Within DFT-r2SCAN, Ce on the Sr site in cubic STO (Pm-3m, cubic) is found to have a Bader charge on Ce for defect charge state q = +2 of 2.40 e and a Bader charge on Ce for defect charge state q = +1 of 2.18 e. a Si vacancy with added H near the interface of Si4O5N2 on Si(001) (1.0 Å into the Si from interface 1) was studied in DFT-HSE06 (remark: one site in one model; the passivant doesn't stay bonded at the defect; the defect moves or rebonds away from this site; not checked against measurements), where its energy released on trapping interstitial hydrogen from 5.5 Å inside the silicon (positive if bound, Fermi energy at the silicon valence band top) equals 1.99 eV and its energy gained on trapping H from an interstitial site 5.5 Å deep in the Si with E_F at Si midgap equals 2.39 eV. the gas-phase protolysis Rh(EtCp)(chd) + CH3OH → Rh(CH3O)(chd) + EtCpH (EtCpH: 1-ethylcyclopentadiene, chd: 1,3-cyclohexadiene) was studied in transition-state theory with Eckart tunneling on ωB97M-V//ωB97X-D3(BJ) (remark: this method missed its lab check on rates), where its log10 of the bimolecular rate constant in cm³/(molecule·s) at 100 °C (high-pressure limit) equals -33.7, its log10 of the bimolecular rate constant in cm³/(molecule·s) at 200 °C (high-pressure limit) equals -29.5, its log10 of the bimolecular rate constant in cm³/(molecule·s) at 300 °C (high-pressure limit) equals -26.8 and its log10 of the bimolecular rate constant in cm³/(molecule·s) at 400 °C (high-pressure limit) equals -25.0. Within r2SCAN+rVV10//rev-vdW-DF2, adsorbed PH3 → adsorbed PH2 + adsorbed H on η2-CuAl(001) with Al/Cu termination, lattice axes labelled so that b < c < a (remark: not checked against measurements) is found to have a reaction energy at infinite separation of the adsorbed species of -0.74 eV. Within DFT-HSE06, the Se-Sn pair (Se_Si–Sn_Si) in silicon (charge +1, spin 1/2, about C3v symmetry, nucleus: Si with 4 Si at 2.35 to 2.36 Å, 8.15 Å from the atom with the most spin, mean of 3 alike) (remark: probably depends on the cell's size; the isotropic part lacks core polarization) is found to have a ²⁹Si a_iso of -9.17 MHz and an anisotropic ²⁹Si hyperfine constant b (A∥ = a + 2b) of -0.20 MHz. The La-Y pair (La_Zr–Y_Zr) in ordered Hf0.5Zr0.5O2 (Pc, monoclinic) (polar orthorhombic phase, Hf and Zr in alternate (001) planes, charge -1, spin 1/2, about C1 symmetry, nucleus: O with 1 Zr at 2.12 Å, 2 Hf at 2.13 to 2.24 Å and 1 La at 2.44 Å, 4.64 Å from the atom with the most spin) was studied in DFT-HSE06 (remark: this charge is never the stable one), where its isotropic part of the ¹⁷O hyperfine tensor equals -3.81 MHz, its ¹⁷O anisotropic hfi parameter (A∥ − a)/2 equals -2.90 MHz, its eQV_zz/h at the ¹⁷O nucleus equals -1.58 MHz, its EFG asymmetry parameter η equals 0.77, its net spin within the atom's Voronoi cell equals 0.016 electrons and its s contribution to the site's PAW-sphere spin magnetisation equals 0.001 electrons. Within DD-PBE0 on HSE06 geometries, the Be-vacancy pair (Be_Ga–V_Ga) in gallium nitride (charge -1, spin 3/2, about C1 symmetry, nucleus: Ga with 4 N at 1.93 to 1.97 Å, 1.93 Å from the atom with the most spin) is found to have a ⁶⁹Ga quadrupolar coupling constant C_Q of -10.3 MHz and a net spin within the atom's Voronoi cell of -0.001 electrons. one Se atom on free-standing monolayer h-BN with a vacancy cluster of one N and its three nearest neighbours was studied in RPBE-D3(0) on r2SCAN+rVV10 geometries (remark: r2SCAN+rVV10 missed the one such barrier measured; bonds of the sheet break open; the top is no saddle, but the path's highest minimum; only between two bound sites, not for getting free; leaving the opening costs more; partly strain, at r2SCAN+rVV10's lattice constant), where its barrier height for translocation through the sheet starting from where it lands equals 0.00 eV and its penetration barrier relative to the lowest-energy binding site equals 0.09 eV. Within r2SCAN + T-matrix and Boltzmann transport, P on the Zn site in zinc telluride (+1 charge state, excluding phonon scattering by free carriers) (remark: this method missed its lab check on dopants that give free carriers; the defect's scattering is probably a little low) is found to have a critical defect concentration for a 10% drop in κ_L at 300 K of 2.1e+18 per cm³ and a critical defect concentration for a 50% drop in κ_L at 300 K of 5.3e+19 per cm³. Within DFT-r2SCAN, a Ga atom (bonded to 5 O; 2.51 Å from the defect) at interstitial H (charge -1; as a hydroxyl; nearest metals Zn at 2.5 Å, Ga at 2.5 Å, Zn at 2.6 Å, Ga at 2.8 Å and Ga at 3.0 Å) in amorphous Ga-Zn oxide (Ga:Zn = 5:1) (remark: such values missed their lab check; a learned potential made the glass; metals trap two of the electrons) is found to have a ⁷¹Ga NMR quadrupolar coupling parameter C_Q of 24.6 MHz and an EFG asymmetry parameter η of 0.24. An ordered monolayer of the sulfonic acid C12H26O3S (R-SO3H → RSO3* + ½ H2, R = dodecyl) on unfunctionalized NiAl(110) (1-molecule cell, 4.33 molecules/nm²) was studied in optB88-vdW on rev-vdW-DF2 geometries (remark: not checked against measurements), where its reaction energy per molecule relative to the uncoated surface and gas-phase molecules (negative = favorable) equals -3.35 eV. the elementary step NH3* + Br* → NH2* + HBr* on W(110) was studied in r2SCAN+rVV10//rev-vdW-DF2 (remark: not checked against measurements), where its reaction energy at infinite separation of the adsorbed species equals 1.79 eV. Within RPBE at r2SCAN's lattice, the Ga-H pair (Ga_Sn–H_i) in rutile tin dioxide (q = 0, point group Cs) is found to have a H–O bond length at the defect of 0.993 angstrom and a H···O distance from the defect H atom to the nearest acceptor it points toward of 1.982 angstrom. A surface Ti atom (bonded to 8 Si, and to Cl of the adsorbate; 0.1 Å above the adsorbate-free surface's top heavy atom; one of 2 alike) beside intact adsorbed MoCl5 on clean C54-TiSi2(001) (0.64 nm⁻² coverage) was studied in RPBE ΔSCF on r2SCAN+rVV10 geometries (remark: its lab check passed, but had no case like this; the thin slab distorts; the surface is metastable, as it has a lower form; its calibration, in a metal, may not carry over; at best metastable, as a reacted form is lower), where its Ti 2p3/2 binding energy (referenced to the Fermi level, calibrated to one measured line) equals 453.96 eV. The reaction Zn-O-H* + SiH(NMe2)3 → Zn-O-SiH(NMe2)2* + HNMe2 (next cycle's ligand exchange; following O-H* + ZnMe2 → O-ZnMe* + CH4 and then O-ZnMe* + H2O → O-Zn(OH)* + CH4; the grafted Zn is bonded to one O and one OH of the surface) on α-cristobalite SiO2(101) with 4.9 single silanols per nm² (1.63 nm² cell) was studied in HSE06-D3(BJ)//r2SCAN+rVV10 with a ωB97M-V cluster correction (remark: r2SCAN+rVV10 missed its lab check on barriers; a higher saddle may lie on the way; other bonds change too; the barrier may be largely the molecule's release from another site; the reference surface relaxed to a lower form), where its E_a (from the adsorbed state) equals 0.27 eV and its largest energy rise from any state to any later state along the reaction coordinate, including product desorption equals 0.29 eV. Within harmonic transition-state theory on r2SCAN+rVV10//rev-vdW-DF2, (CH3)3CNH2(ads) → (CH3)3CNH(ads) + H(ads) on Mo(110) at a Br precoverage of 5.3 nm⁻² (supercell area of 1.12 nm²) (remark: the same calculation in rev-vdW-DF2 missed its lab check on clean surfaces' barriers; the layer rearranges into a higher form than its reference, and a lower one may exist; any barrier to entering the layer is left out; may be too fast, as any rise to the separated fragments isn't counted) is found to have a log10(reaction probability per collision from the gas) at 300 °C, site blocking by the layer ignored of -3.6. Within DFT-r2SCAN, a Zn atom (bonded to 4 O; 3.72 Å from the defect) at an O vacancy holding one H (charge +1; as H on metal; the missing O was bonded to 2 Ga and 1 Zn; nearest metals Ga at 1.5 Å, Ga at 2.1 Å, Zn at 2.3 Å, Ga at 3.3 Å and Ga at 3.4 Å) in gallium zinc oxide (amorphous, 1 Ga per 1 Zn) (remark: such values missed their lab check; a learned potential made the glass) is found to have a ⁶⁷Zn NQCC (C_Q) of 16.2 MHz and an EFG asymmetry parameter η of 0.34. Within harmonic transition-state theory on rev-vdW-DF2, the reaction SiHI3* → SiHI2* + I* on Ni-terminated δ-Ni2Si(100) (axes b < a < c) precovered with 2.9 PF3 per nm² (supercell area of 1.05 nm²) (remark: this method missed its lab check on clean surfaces' barriers; the layer rearranges into a higher form than its reference, and a lower one may exist) is found to have a log10 k_b (s⁻¹ per site, unit coverages) at 300 °C of 1.6 and a log10(reaction probability per collision from the gas) at 300 °C, site blocking by the layer ignored of 0.0. Within r2SCAN+rVV10//rev-vdW-DF2, Si3H8* → SiH3SiH2SiH2* + H* on Ru/Si-terminated RuSi(110) (CsCl-type) with 14.4 Si per nm² already adsorbed (supercell area of 0.97 nm²) (remark: the same calculation in rev-vdW-DF2 missed its lab check on clean surfaces' barriers; the surface itself rearranges) is found to have an E_a,rev (from separately adsorbed products) of 1.15 eV. Y on Al's site next to Zr on Al's site in wurtzite AlN (P63mc) (charge 0, spin 1/2, about Cs symmetry, nucleus: Al with 4 N at 1.82 to 1.91 Å, 3.29 Å from the atom with the most spin, mean of 2 alike) was studied in DFT-HSE06, where its quadrupole coupling constant C_Q(²⁷Al) equals 3.46 MHz, its EFG asymmetry parameter η equals 0.66, its net spin within the atom's Voronoi cell equals 0.008 electrons, its site-projected net spin of p character (PAW sphere) equals 0.002 electrons and its d contribution to the site's PAW-sphere spin magnetisation equals 0.001 electrons. Within r2SCAN+rVV10, single Zr atom on free-standing ML h-BN with an N-rich 5-7 tilt grain boundary (N-N bonds, misorientation 21.8°) (deposited from above, final relaxed position) is found to have a Bader charge on the Zr atom of 0.42 e, an atomic moment of zirconium by Hirshfeld analysis of 3.09 μB, a N↑ − N↓ of 4 μB, a d_min(Zr–N) of 2.54 angstrom and a d_min(Zr–B) of 2.60 angstrom. Within DFT (LDA), Pca2₁ ZrO2 (coherent with the (101) plane of the polar phase at +1% biaxial strain, in its own most stable orientation) (remark: not checked against measurements) is found to have a minimum pseudocubic lattice parameter of 5.027 angstrom, an intermediate pseudocubic lattice parameter of 5.066 angstrom and a maximum pseudocubic lattice parameter of 5.229 angstrom. HfO2 (polar orthorhombic, No. 29) doped with Ca and W on 3.12% and 3.12% of the cation sites respectively (cell relaxed to zero stress, single Hf30CaWO64 SQS, all units switched together via the tetragonal structure) was studied in DFT-PBEsol (remark: not checked against measurements), where its energy of the polarization-reversed state with respect to the starting state, for a fixed dopant arrangement equals -3.0 meV per formula unit and its spontaneous polarization P_s (half the switched charge along c) equals 53.7 μC/cm2. An O atom (bonded to 1 In and 2 Ga; 3.17 Å from the defect) at interstitial H (charge -1; as a hydroxyl; nearest metals In at 2.6 Å, In at 2.6 Å, Ga at 2.7 Å, Ga at 2.8 Å and Ga at 3.0 Å) in amorphous indium gallium zinc oxide with an atomic ratio of In:Ga:Zn = 1:2:1 was studied in DFT-r2SCAN (remark: not checked against measurements; a learned potential made the glass; metals trap two of the electrons, and in HSE06 such forms are almost never as stable as charge +1; includes a lasting rearrangement of the glass; without the cell's charged background, about 0.2 eV higher per unit of positive charge; with the core hole its sign may differ), where its initial-state ΔBE(O 1s) vs. the O mean in the defect-free film equals 0.14 eV and its initial-state oxygen 1s core-electron binding energy minus that of the same atom without the defect equals 0.23 eV. SiF3I* → SiF2I* + F* on the Si-terminated Mo5Si3(110) surface was studied in harmonic transition-state theory on rev-vdW-DF2 (remark: this method missed its lab check on barriers; the saddle is mainly another motion than the bond's breaking), where its base-10 logarithm of the forward reaction rate constant in s⁻¹ at 200 °C equals 2.0, its base-10 logarithm of the forward reaction rate constant in s⁻¹ at 300 °C equals 3.8, its base-10 logarithm of the forward reaction rate constant in s⁻¹ at 400 °C equals 5.0, its log10 k_b (s⁻¹ per site, unit coverages) at 300 °C equals -1.3 and its base-10 logarithm of the reactive sticking coefficient at 300 °C equals -9.4. Within HSE06 on r2SCAN geometries, an H atom (neighbours Ga at 1.58 Å (which has 3 O), Ga at 1.96 Å (4 O); nearest O at 2.42 and 2.56 Å) at interstitial H (charge -1; as H on metal; nearest metals Ga at 1.6 Å, Ga at 2.0 Å, Ga at 2.9 Å, In at 3.0 Å and Zn at 3.3 Å) in amorphous In-Ga-Zn oxide (In:Ga:Zn = 1:3:6) (remark: such values missed their lab check, which had only other elements; a learned potential made the glass; usually not the lowest form at this charge) is found to have a quadrupolar coupling C_Q(²H) of 0.070 MHz and an EFG asymmetry parameter η of 0.36. Within HSE06 on r2SCAN geometries, a Ga atom (bonded to 6 O; 3.94 Å from the defect) at interstitial H (charge -1; as H on metal; nearest metals Ga at 1.7 Å, Ga at 1.8 Å, Ga at 2.6 Å, Ga at 2.9 Å and Ga at 3.2 Å) in amorphous Ga2O3 (remark: such values missed their lab check; a learned potential made the glass; usually not the lowest form at this charge) is found to have a ⁷¹Ga NMR quadrupolar coupling parameter C_Q of -21.7 MHz. Within PBEsol ΔSCF on r2SCAN geometries, the F-H pair (F_O–H_i) in α-tin monoxide (P4/nmm, tetragonal) (charge 0, atom: Sn with 1 H at 1.93 Å and 3 O at 2.23 to 2.26 Å, 1.9 Å from the defect) (remark: such values missed their lab check, which had only other elements) is found to have a ΔE_B(Sn 3d) relative to the perfect crystal of -0.27 eV. Vanadium on the Ga site in gallium arsenide (charge 0, spin 1, about Td symmetry, nucleus: As with 4 Ga at 2.45 to 2.46 Å, 6.18 Å from the atom with the most spin, mean of 12 alike) was studied in r2SCAN on HSE06 geometries, where its quadrupole coupling constant e²qQ/h of ⁷⁵As equals 1.73 MHz and its net spin within the atom's Voronoi cell equals -0.003 electrons. Within ωB97M-V/SMD//B3LYP-D4, the 2nd intermediate of water cleaving the Si–N bond of SiF3–NHBH2 (cluster model, SiBN) in aqueous solution (3 further explicit waters, in pure water, associative path; at this point: adduct) is found to have a WBI of the Si–N bond to the leaving group of 0.33, an intrinsic atomic orbital partial charge on the central silicon atom of 2.03 e, a net atomic charge of the leaving N from IAO population analysis of -0.83 e and a Wiberg index of the Si–O bond just formed of 0.77. the elementary step *PH → *H + *P on Rh(100) was studied in r2SCAN+rVV10//rev-vdW-DF2 (remark: the same calculation in rev-vdW-DF2 missed its lab check; the saddle is mainly another motion than the bond's breaking), where its energy barrier for the surface reaction from the adsorbed initial state equals 0.63 eV. Within RPBE on r2SCAN geometries, Bi on Ni's site in amorphous Ni60Nb40 (mean over sites) (remark: not checked against measurements; a learned potential made the glass; only 2 sites gave a value) is found to have a substitutional defect formation energy (bulk Bi and bulk Ni reservoirs) of 2.01 eV.